## cubic Ba₂CaIrO₆ (Fm-3m, cubic), +2.4% uniaxial strain along [001]
DFT (r2SCAN) results
remark: not the ground state; doubtful
density of states within about 0.2 eV of the Fermi energy: 0.927 states/eV per atom

## vanadium dioxide(R)
DFT (PBEsol) results
density of states within about 0.2 eV of the Fermi energy: 0.506 states/eV per atom
spin polarisation near the Fermi level: 83.19 %
largest local spin magnetic moment μ_spin: 0.802 Bohr magnetons

## ZrTi2Hf2N5 (R3m), on the lattice of ZrTi2Nb2N5
LAK results
density of states within about 0.2 eV of the Fermi energy: 0.331 states/eV per atom

## monoclinic Ta₂TiVC₄ (C2/m, monoclinic)
DFT (PBEsol) results
density of states within about 0.2 eV of the Fermi energy: 0.413 states/eV per atom

## hexagonal RhSn (P6₃/mmc, hexagonal)
DFT (PBE) results
density of states within about 0.2 eV of the Fermi energy: 0.374 states/eV per atom
average vF: 7.701 10⁵ m/s

## GaTa (Cmmm), -1.5% uniaxial strain along [010]
DFT-LDA results
density of states within about 0.2 eV of the Fermi energy: 0.357 states/eV per atom
average vF: 5.929 10⁵ m/s
strain energy Es: 1.688 meV per atom
applied uniaxial stress (σ > 0 for tension): -2.228 GPa

## orthorhombic IrCu₂Al₃ (Cmmm, orthorhombic), +3.6% biaxial strain in the (001) plane, other dimensions held
DFT (PBEsol) results
density of states within about 0.2 eV of the Fermi energy: 0.299 states/eV per atom
strain energy Es: 32.96 meV per atom
average in-plane stress (tensile positive): 10.34 GPa

## tetragonal Ni₂NH (P-4m2, tetragonal), on the lattice of Ni2NF
DFT-LDA results
density of states within about 0.2 eV of the Fermi energy: 0.406 states/eV per atom
average vF: 1.997 10⁵ m/s

## tetragonal BaFe₂PAs (I4mm, tetragonal)
DFT-LDA results
density of states within about 0.2 eV of the Fermi energy: 0.574 states/eV per atom

## orthorhombic Ti₃Al₅ (Pmmm, orthorhombic), +2% biaxial strain in the (010) plane
DFT (PBEsol) results
density of states within about 0.2 eV of the Fermi energy: 0.626 states/eV per atom
strain energy Es: 8.457 meV per atom
average in-plane stress (tensile positive): 4.138 GPa

## rhombohedral RuCo₂NiSi₄ (R-3m, rhombohedral), -3.6% uniaxial strain along [11-20]
DFT (PBE) results
density of states within about 0.2 eV of the Fermi energy: 0.399 states/eV per atom
strain energy Es: 7.760 meV per atom
applied uniaxial stress (σ > 0 for tension): -5.954 GPa

## orthorhombic Ag₃Cu₃Sn₂ (Pmm2, orthorhombic), -1% biaxial strain in the (001) plane
DFT-LDA results
density of states within about 0.2 eV of the Fermi energy: 0.263 states/eV per atom
average in-plane stress (tensile positive): -1.535 GPa

## Ga4N3As (Pmm2)
DFT (r2SCAN) results
density of states within about 0.2 eV of the Fermi energy: 0.077 states/eV per atom

## cubic TiMg (Pm-3m, cubic)
DFT (r2SCAN) results
density of states within about 0.2 eV of the Fermi energy: 0.755 states/eV per atom
average vF: 2.307 10⁵ m/s
VRH shear modulus G: 38.24 GPa
E_VRH: 97.89 GPa
elastic modulus C11: 88.91 GPa
elastic modulus C12: 66.66 GPa

## trigonal TiCoNi₂Al₂ (P3m1, trigonal), +3% biaxial strain in the (0001) plane, other dimensions held
WC results
density of states within about 0.2 eV of the Fermi energy: 0.829 states/eV per atom
strain energy Es: 27.35 meV per atom
average in-plane stress (tensile positive): 11.59 GPa

## monoclinic Ta₂PSbS₂ (Cm, monoclinic), +1.5% shear strain between [010] and [100]
DFT (PBE) results
density of states within about 0.2 eV of the Fermi energy: 0.336 states/eV per atom
strain energy Es: 0.679 meV per atom
stress in shear: 0.768 GPa